{"formula": "IrCl3 adsorbed on the Ir(111) surface precovered with 9.7 × 10^14 O atoms/cm²", "case": "A = 1.03 nm²", "xc": "rev-vdW-DF2", "remark": "the layer rearranges into a higher form than its reference, and a lower one may exist; the search may have missed a lower arrangement of the layer", "minimum Ir-Ir bond length between adsorbate and surface [Å]": 2.61, "closest Cl(ads)–Ir(surf) contact [Å]": 2.38, "d_max(Ir-Cl) within the adsorbate [Å]": 2.31}